First-principles data

Ag4Br3Cl [Pm-3m, #221] by MS2 (remark: doubtful: it includes the strain energy of another functional's geometry) => formation energy per atom -0.3 eV per atom
ScGa2Al3N6 [P3m1, #156] by PET-OMat-S (machine-learned potential) => elastic stiffness constant C44 74.15 GPa, Poisson's ratio (Hill) 0.272, speed of sound (longitudinal, polycrystalline) 8.421 km/s, polycrystalline transverse sound velocity 4.716 km/s, Debye temperature from elastic constants 689.4 K
VPtNi [C2/c] by DFT (PBEsol) => shortest center-to-vertex distance in the Pt coordination polyhedron 2.576 angstrom, longest Pt bond length in the first coordination shell 2.697 angstrom
BaAlSiH [P3m1, #156], -2.4% biaxial strain in the (0001) plane by DFT (LDA) => lowest zone-center optical phonon frequency (negative if imaginary) 148.1 1/cm
NiHg4 [Im-3m], at 6 GPa by rev-vdW-DF2 (remark: without LO-TO splitting) => maximum zone-center phonon frequency (no LO-TO splitting) 249 1/cm
Ag9InSnSb [P4mm], +2.4% uniaxial strain along [110] by SevenNet-l3i5 (machine-learned potential) => strain energy 0.909 meV/atom, uniaxial normal stress (compression negative) 0.595 GPa
Mg3CdO4 [Pm-3m] by GW (G0W0 from PBEsol) => calculated VBM–CBM gap 2.8 eV
2H-SnS2 [P-3m1, #164], +0.75% shear strain between [11-20] and [0001] by PBE+D3(BJ) => average nearest-neighbor distance 2.582 angstrom, shortest center-to-vertex distance in the S coordination polyhedron 2.582 angstrom, longest S bond length in the first coordination shell 2.585 angstrom